DFT results

Al1 F6 K1 Tl2 [#225] | r²SCAN+rVV10 | net moment: 0.00 μB/atom
Ga2 H2 Mo1 Ti5 [#123] | r²SCAN | energy of formation: -0.41 eV/atom
Co8 Ni1 [#139] | r²SCAN | shear modulus: 103 GPa | Young's modulus: 265 GPa
Ra2 Sb4 Si1 [#122] | r²SCAN | volume: 38.3 Å³/atom
In1 Te4 Zr2 [#10] | r²SCAN+rVV10 | volume: 33.0 Å³/atom
β-SrSi2 [I41/amd] | r²SCAN | bulk modulus: 58 GPa; vs lab value: SrSi2 (SrSi2 type, P4332): bulk modulus 50.3 GPa
Co1 Ru1 Si2 [#123] | r²SCAN, with independent particles | film's extinction coefficient k at 193 nm: 1.85 | film's refractive index n at 193 nm: 2.96
Sc4 Se3 Si1 [#139], (001) slab | GGA-PBEsol | surface energy: 0.69 J/m2